| Formula | Symmetry | System | Method | Result |
|---|---|---|---|---|
| ThSn2O6 | P-31m | temperature: 300 | Boltzmann equation in PET-MAD, on a structure that the potential relaxed and DFT didn't | share of the lattice thermal conductivity that is tunnelling between modes at 300 K by the Boltzmann equation in a learned potential 3 %; share of the heat-carrying phonons' scattering that is by four-phonon collisions at 300 K by the Boltzmann equation in a learned potential 4 %; free path beyond which half of the heat is carried at 300 K by the Boltzmann equation in a learned potential 32.4 nm |
| ZnAs2 | I4122 | temperature: 300 | Boltzmann equation in PET-MAD, on a structure that the potential relaxed and DFT didn't | share of the lattice thermal conductivity that is tunnelling between modes at 300 K by the Boltzmann equation in a learned potential 3 %; share of the heat-carrying phonons' scattering that is by four-phonon collisions at 300 K by the Boltzmann equation in a learned potential 8 %; free path beyond which half of the heat is carried at 300 K by the Boltzmann equation in a learned potential 53.1 nm |
| CdPdF4 | I4/mcm | temperature: 300 | Boltzmann equation in PET-MAD, on a structure that the potential relaxed and DFT didn't | share of the lattice thermal conductivity that is tunnelling between modes at 300 K by the Boltzmann equation in a learned potential 10 %; share of the heat-carrying phonons' scattering that is by four-phonon collisions at 300 K by the Boltzmann equation in a learned potential 8 %; free path beyond which half of the heat is carried at 300 K by the Boltzmann equation in a learned potential 16.8 nm |
| Rb3CuAg2P2 | C2/m | temperature: 300 | Boltzmann equation in PET-MAD, on a structure that the potential relaxed and DFT didn't | share of the lattice thermal conductivity that is tunnelling between modes at 300 K by the Boltzmann equation in a learned potential 20 %; share of the heat-carrying phonons' scattering that is by four-phonon collisions at 300 K by the Boltzmann equation in a learned potential 21 %; free path beyond which half of the heat is carried at 300 K by the Boltzmann equation in a learned potential 9.8 nm |
| MgPtO3 | R-3 | temperature: 300, grain: 20 | Boltzmann equation in PET-MAD, on a structure that the potential relaxed and DFT didn't | share of the lattice thermal conductivity that is tunnelling between modes at 300 K by the Boltzmann equation in a learned potential 1 %; share of the heat-carrying phonons' scattering that is by four-phonon collisions at 300 K by the Boltzmann equation in a learned potential 4 %; free path beyond which half of the heat is carried at 300 K by the Boltzmann equation in a learned potential 61.0 nm; mean lattice thermal conductivity in grains of 20 nm at 300 K by the Boltzmann equation in a learned potential 5.39 W/(m K) |
| Hg3Cd3Sb2Br6 | P-3m1 | temperature: 300 | Boltzmann equation in PET-MAD, on a structure that the potential relaxed and DFT didn't | share of the lattice thermal conductivity that is tunnelling between modes at 300 K by the Boltzmann equation in a learned potential 17 %; share of the heat-carrying phonons' scattering that is by four-phonon collisions at 300 K by the Boltzmann equation in a learned potential 14 %; free path beyond which half of the heat is carried at 300 K by the Boltzmann equation in a learned potential 14.4 nm |
| CdUO4 | Cmmm | temperature: 300 | Boltzmann equation in PET-OMat, on a structure that the potential relaxed and DFT didn't | share of the lattice thermal conductivity that is tunnelling between modes at 300 K by the Boltzmann equation in a learned potential 3 %; share of the heat-carrying phonons' scattering that is by four-phonon collisions at 300 K by the Boltzmann equation in a learned potential 9 %; free path beyond which half of the heat is carried at 300 K by the Boltzmann equation in a learned potential 24.6 nm |
| MgCdGeO4 | Pnma | temperature: 300 | Boltzmann equation in PET-MAD, on a structure that the potential relaxed and DFT didn't | share of the lattice thermal conductivity that is tunnelling between modes at 300 K by the Boltzmann equation in a learned potential 16 %; share of the heat-carrying phonons' scattering that is by four-phonon collisions at 300 K by the Boltzmann equation in a learned potential 7 %; free path beyond which half of the heat is carried at 300 K by the Boltzmann equation in a learned potential 11.9 nm |
| BaZrTe3 | Pnma | temperature: 300 | Boltzmann equation in PET-MAD, on a structure that the potential relaxed and DFT didn't | share of the lattice thermal conductivity that is tunnelling between modes at 300 K by the Boltzmann equation in a learned potential 32 %; share of the heat-carrying phonons' scattering that is by four-phonon collisions at 300 K by the Boltzmann equation in a learned potential 11 %; free path beyond which half of the heat is carried at 300 K by the Boltzmann equation in a learned potential 3.5 nm |
| Ba3TiSiSe7 | P6_3 | temperature: 300 | Boltzmann equation in PET-MAD, on a structure that the potential relaxed and DFT didn't | share of the lattice thermal conductivity that is tunnelling between modes at 300 K by the Boltzmann equation in a learned potential 29 %; share of the heat-carrying phonons' scattering that is by four-phonon collisions at 300 K by the Boltzmann equation in a learned potential 10 %; free path beyond which half of the heat is carried at 300 K by the Boltzmann equation in a learned potential 4.4 nm; lattice thermal conductivity along a at 300 K by the Boltzmann equation in a learned potential 0.41 W/(m K); lattice thermal conductivity along b at 300 K by the Boltzmann equation in a learned potential 0.41 W/(m K); lattice thermal conductivity along c at 300 K by the Boltzmann equation in a learned potential 0.88 W/(m K) |
| ScVO4 | I41/amd | temperature: 300 | Boltzmann equation in PET-MAD, on a structure that the potential relaxed and DFT didn't | share of the lattice thermal conductivity that is tunnelling between modes at 300 K by the Boltzmann equation in a learned potential 19 %; share of the heat-carrying phonons' scattering that is by four-phonon collisions at 300 K by the Boltzmann equation in a learned potential 14 %; free path beyond which half of the heat is carried at 300 K by the Boltzmann equation in a learned potential 3.4 nm; lattice thermal conductivity along a at 300 K by the Boltzmann equation in a learned potential 3.65 W/(m K); lattice thermal conductivity along b at 300 K by the Boltzmann equation in a learned potential 3.65 W/(m K); lattice thermal conductivity along c at 300 K by the Boltzmann equation in a learned potential 4.51 W/(m K) |
| AlPO4 | P3_121 | temperature: 300 | Boltzmann equation in PET-MAD, on a structure that the potential relaxed and DFT didn't | share of the lattice thermal conductivity that is tunnelling between modes at 300 K by the Boltzmann equation in a learned potential 19 %; share of the heat-carrying phonons' scattering that is by four-phonon collisions at 300 K by the Boltzmann equation in a learned potential 22 %; free path beyond which half of the heat is carried at 300 K by the Boltzmann equation in a learned potential 10.9 nm |